gaseous Nb(SiH3)Cl4, name: tetrachloro(silyl)niobium / binary-encounter-Bethe (BEB) theory on G0W0 levels//ωB97X-D3(BJ) (remark: not checked against measurements) / electron-impact TICS at 70 eV: 22.9 Å² / electron-impact TICS at 100 eV: 21.8 Å² / electron-impact TICS at 200 eV: 16.6 Å² / electron-impact TICS at 500 eV: 9.47 Å² / electron-impact TICS at 1000 eV: 5.66 Å²
gaseous InMe2(hfac), name: (hexafluoroacetylacetonato)dimethylindium / binary-encounter-Bethe (BEB) theory on G0W0 levels//ωB97X-D3(BJ) (remark: not checked against measurements) / electron-impact TICS at 70 eV: 27.4 Å² / electron-impact TICS at 100 eV: 28.3 Å² / electron-impact TICS at 200 eV: 24.7 Å² / electron-impact TICS at 500 eV: 15.7 Å² / electron-impact TICS at 1000 eV: 9.87 Å²
gaseous GaCp, name: (cyclopentadienyl)gallium / binary-encounter-Bethe (BEB) theory on G0W0 levels//ωB97X-D3(BJ) (remark: not checked against measurements) / electron-impact TICS at 70 eV: 15.5 Å² / electron-impact TICS at 100 eV: 15.0 Å² / electron-impact TICS at 200 eV: 11.9 Å² / electron-impact TICS at 500 eV: 7.14 Å² / electron-impact TICS at 1000 eV: 4.42 Å²
gaseous WSCl2, name: dichlorosulfidotungsten / binary-encounter-Bethe (BEB) theory on G0W0 levels//ωB97X-D3(BJ) (remark: not checked against measurements; a ground state's spin is unsure) / electron-impact TICS at 70 eV: 15.8 Å² / electron-impact TICS at 100 eV: 15.0 Å² / electron-impact TICS at 200 eV: 11.5 Å² / electron-impact TICS at 500 eV: 6.55 Å² / electron-impact TICS at 1000 eV: 3.92 Å²
gaseous WCl5(PMe3), name: pentachloro(trimethylphosphine)tungsten / binary-encounter-Bethe (BEB) theory on G0W0 levels//ωB97X-D3(BJ) (remark: not checked against measurements) / electron-impact TICS at 70 eV: 36.4 Å² / electron-impact TICS at 100 eV: 34.6 Å² / electron-impact TICS at 200 eV: 26.6 Å² / electron-impact TICS at 500 eV: 15.2 Å² / electron-impact TICS at 1000 eV: 9.12 Å²
gaseous SiF3(hmds), name: (bis(trimethylsilyl)amino)trifluorosilane / binary-encounter-Bethe (BEB) theory on Hartree-Fock orbitals with an ωB97M-V threshold (remark: not checked against measurements) / electron-impact TICS at 70 eV: 28.1 Å² / electron-impact TICS at 100 eV: 27.9 Å² / electron-impact TICS at 200 eV: 22.8 Å² / electron-impact TICS at 500 eV: 13.6 Å² / electron-impact TICS at 1000 eV: 8.34 Å²
gaseous AlMe(NH2)2, name: diamido(methyl)aluminium / binary-encounter-Bethe (BEB) theory on G0W0 levels//ωB97X-D3(BJ) (remark: not checked against measurements) / electron-impact TICS at 70 eV: 12.0 Å² / electron-impact TICS at 100 eV: 11.6 Å² / electron-impact TICS at 200 eV: 9.07 Å² / electron-impact TICS at 500 eV: 5.25 Å² / electron-impact TICS at 1000 eV: 3.17 Å²
gaseous InH(NH2)2, name: diamidohydridoindium / binary-encounter-Bethe (BEB) theory on G0W0 levels//ωB97X-D3(BJ) (remark: not checked against measurements) / electron-impact TICS at 70 eV: 10.7 Å² / electron-impact TICS at 100 eV: 10.5 Å² / electron-impact TICS at 200 eV: 8.65 Å² / electron-impact TICS at 500 eV: 5.28 Å² / electron-impact TICS at 1000 eV: 3.26 Å²
gaseous SCl3, name: sulfur trichloride / binary-encounter-Bethe (BEB) theory on G0W0 levels//ωB97X-D3(BJ) (remark: not checked against measurements) / electron-impact TICS at 70 eV: 14.1 Å² / electron-impact TICS at 100 eV: 13.4 Å² / electron-impact TICS at 200 eV: 10.2 Å² / electron-impact TICS at 500 eV: 5.78 Å² / electron-impact TICS at 1000 eV: 3.45 Å²
gaseous Mg(EtCp)(OH), name: (ethylcyclopentadienyl)(hydroxo)magnesium / binary-encounter-Bethe (BEB) theory on Hartree-Fock orbitals with an ωB97M-V threshold (remark: not checked against measurements) / electron-impact TICS at 70 eV: 19.8 Å² / electron-impact TICS at 100 eV: 19.3 Å² / electron-impact TICS at 200 eV: 15.3 Å² / electron-impact TICS at 500 eV: 8.99 Å² / electron-impact TICS at 1000 eV: 5.45 Å²
gaseous Mo(SiMe3)F5, name: pentafluoro(trimethylsilyl)molybdenum / binary-encounter-Bethe (BEB) theory on G0W0 levels//ωB97X-D3(BJ) (remark: not checked against measurements) / electron-impact TICS at 70 eV: 21.7 Å² / electron-impact TICS at 100 eV: 22.2 Å² / electron-impact TICS at 200 eV: 18.9 Å² / electron-impact TICS at 500 eV: 11.8 Å² / electron-impact TICS at 1000 eV: 7.35 Å²
gaseous HfH(vinyl)3, name: hydridotrivinylhafnium / binary-encounter-Bethe (BEB) theory on G0W0 levels//ωB97X-D3(BJ) (remark: not checked against measurements) / electron-impact TICS at 70 eV: 21.7 Å² / electron-impact TICS at 100 eV: 20.7 Å² / electron-impact TICS at 200 eV: 16.1 Å² / electron-impact TICS at 500 eV: 9.27 Å² / electron-impact TICS at 1000 eV: 5.58 Å²
gaseous SnS, name: tin monosulfide / binary-encounter-Bethe (BEB) theory on G0W0 levels//ωB97X-D3(BJ) (remark: not checked against measurements) / electron-impact TICS at 70 eV: 8.85 Å² / electron-impact TICS at 100 eV: 7.94 Å² / electron-impact TICS at 200 eV: 5.61 Å² / electron-impact TICS at 500 eV: 3.02 Å² / electron-impact TICS at 1000 eV: 1.76 Å²
gaseous B(iPr)3, name: triisopropylborane / binary-encounter-Bethe (BEB) theory on G0W0 levels//ωB97X-D3(BJ) (remark: not checked against measurements) / electron-impact TICS at 70 eV: 29.4 Å² / electron-impact TICS at 100 eV: 28.3 Å² / electron-impact TICS at 200 eV: 22.1 Å² / electron-impact TICS at 500 eV: 12.8 Å² / electron-impact TICS at 1000 eV: 7.71 Å²
gaseous SnCl2(AsH3), name: (arsine)dichlorotin / binary-encounter-Bethe (BEB) theory on G0W0 levels//ωB97X-D3(BJ) (remark: not checked against measurements) / electron-impact TICS at 70 eV: 17.0 Å² / electron-impact TICS at 100 eV: 15.8 Å² / electron-impact TICS at 200 eV: 11.6 Å² / electron-impact TICS at 500 eV: 6.42 Å² / electron-impact TICS at 1000 eV: 3.79 Å²
gaseous MoO2Me, name: methyldioxomolybdenum / binary-encounter-Bethe (BEB) theory on G0W0 levels//ωB97X-D3(BJ) (remark: not checked against measurements) / electron-impact TICS at 70 eV: 11.1 Å² / electron-impact TICS at 100 eV: 11.0 Å² / electron-impact TICS at 200 eV: 9.16 Å² / electron-impact TICS at 500 eV: 5.57 Å² / electron-impact TICS at 1000 eV: 3.43 Å²
gaseous MgCpCl, name: chloro(cyclopentadienyl)magnesium / binary-encounter-Bethe (BEB) theory on G0W0 levels//ωB97X-D3(BJ) (remark: not checked against measurements) / electron-impact TICS at 70 eV: 17.6 Å² / electron-impact TICS at 100 eV: 16.8 Å² / electron-impact TICS at 200 eV: 13.0 Å² / electron-impact TICS at 500 eV: 7.44 Å² / electron-impact TICS at 1000 eV: 4.47 Å²
gaseous BH(CO), name: carbonylhydridoboron / binary-encounter-Bethe (BEB) theory on G0W0 levels//ωB97X-D3(BJ) (remark: not checked against measurements) / electron-impact TICS at 70 eV: 5.39 Å² / electron-impact TICS at 100 eV: 5.33 Å² / electron-impact TICS at 200 eV: 4.34 Å² / electron-impact TICS at 500 eV: 2.61 Å² / electron-impact TICS at 1000 eV: 1.60 Å²
gaseous SeMe2, name: dimethylselenium / binary-encounter-Bethe (BEB) theory on G0W0 levels//ωB97X-D3(BJ) (remark: not checked against measurements) / electron-impact TICS at 70 eV: 11.2 Å² / electron-impact TICS at 100 eV: 10.5 Å² / electron-impact TICS at 200 eV: 7.98 Å² / electron-impact TICS at 500 eV: 4.51 Å² / electron-impact TICS at 1000 eV: 2.69 Å²
gaseous GaMe3(thf), name: trimethyl(tetrahydrofuran)gallium / binary-encounter-Bethe (BEB) theory on Hartree-Fock orbitals with an ωB97M-V threshold (remark: not checked against measurements) / electron-impact TICS at 70 eV: 23.4 Å² / electron-impact TICS at 100 eV: 22.9 Å² / electron-impact TICS at 200 eV: 18.5 Å² / electron-impact TICS at 500 eV: 11.1 Å² / electron-impact TICS at 1000 eV: 6.81 Å²
gaseous SiHBrI2, name: bromodiiodosilane / binary-encounter-Bethe (BEB) theory on G0W0 levels//ωB97X-D3(BJ) (remark: not checked against measurements) / electron-impact TICS at 70 eV: 18.3 Å² / electron-impact TICS at 100 eV: 16.7 Å² / electron-impact TICS at 200 eV: 12.1 Å² / electron-impact TICS at 500 eV: 6.63 Å² / electron-impact TICS at 1000 eV: 3.90 Å²
gaseous TeH(NiPr2), name: (diisopropylamido)hydridotellurium / binary-encounter-Bethe (BEB) theory on G0W0 levels//ωB97X-D3(BJ) (remark: not checked against measurements) / electron-impact TICS at 70 eV: 26.3 Å² / electron-impact TICS at 100 eV: 25.1 Å² / electron-impact TICS at 200 eV: 19.3 Å² / electron-impact TICS at 500 eV: 11.1 Å² / electron-impact TICS at 1000 eV: 6.65 Å²
gaseous WCl4, name: tungsten tetrachloride / binary-encounter-Bethe (BEB) theory on G0W0 levels//ωB97X-D3(BJ) (remark: not checked against measurements) / electron-impact TICS at 70 eV: 18.6 Å² / electron-impact TICS at 100 eV: 17.8 Å² / electron-impact TICS at 200 eV: 13.7 Å² / electron-impact TICS at 500 eV: 7.90 Å² / electron-impact TICS at 1000 eV: 4.74 Å²
gaseous MoF3, name: molybdenum trifluoride / binary-encounter-Bethe (BEB) theory on G0W0 levels//ωB97X-D3(BJ) (remark: not checked against measurements) / electron-impact TICS at 70 eV: 7.93 Å² / electron-impact TICS at 100 eV: 8.33 Å² / electron-impact TICS at 200 eV: 7.46 Å² / electron-impact TICS at 500 eV: 4.85 Å² / electron-impact TICS at 1000 eV: 3.07 Å²